Simulation summary

When C11H9N5S in No. 2 is calculated with r²SCAN+rVV10, the mean atomic volume is 10.6 Å3/atom.
We ran r²SCAN+rVV10 on Cs2TlLaO4 in I-4 and found that its mean atomic volume is 23.0 Å3/atom.
We ran DFT (r2SCAN) on HfTi5Sn3 in No. 193 and found that its mean atomic volume is 18.8 Å3/atom.
When RbAgCdBr4 in P21/m is calculated with r²SCAN+rVV10, the mean atomic volume is 31.6 Å3/atom.